DFT results

r2SCAN predicts that KPdCl2F in P4/mmm has an in-plane (ab) electron effective mass of 0.99 m0 and an electron mass parallel to the c-axis of 0.71 m0.
r²SCAN+U predicts that Li4NiGeO6 in C2 has an electron m* at 12° relative to [101] of 1.9 m0, an electron effective mass along b of 4.2 m0 and an electron m* at 14° relative to [10−1] of 9.7 m0.
r²SCAN+rVV10 gives Cs2GeI2Cl4 in I4/mmm an in-plane (ab) electron effective mass of 0.59 m0 and an electron mass parallel to the c-axis of 0.29 m0.
r2SCAN predicts that Na3Ir2O6 in R-3 has an in-plane (ab) electron effective mass of 6.6 m0 and an electron mass parallel to the c-axis of 2.2 m0.
r²SCAN+rVV10 gives C12H10N4O3 in P-1 an electron m* at 5° relative to [110] of 2.2 m0, an electron m* at 16° relative to [1−10] of 4.5 m0 and an effective electron mass at 5° to the ab-plane normal of 22 m0.
r2SCAN gives stannite-type CuZn2InS4 an in-plane (ab) electron effective mass of 0.17 m0 and an electron mass parallel to the c-axis of 0.19 m0.
r2SCAN predicts that Ba3Gd4O9 in R3 has an in-plane (ab) electron effective mass of 0.89 m0 and an electron mass parallel to the c-axis of 0.59 m0.
r²SCAN+rVV10 gives Rb2TlZnCl5 in I4/mcm an in-plane (ab) electron effective mass of 0.86 m0 and an electron mass parallel to the c-axis of 0.30 m0.
r2SCAN predicts that Na2CdPdF6 in P21/c has an electron effective mass along b of 2.7 m0.
r²SCAN+rVV10 gives Cs2PuAs2O6 in C2/m an effective electron mass in the a direction of 3.9 m0 and an electron effective mass along b of 8.7 m0.
r2SCAN predicts that Cs2Au2Hg in C2/c has an electron effective mass along b of 0.57 m0, an effective electron mass at 8° to the a* axis of 0.72 m0 and an electron mass 8° off the c-axis of 0.81 m0.
r²SCAN+rVV10 predicts that CeH2I3 in P-1 has a m_e* at 2° from b of 41 m0.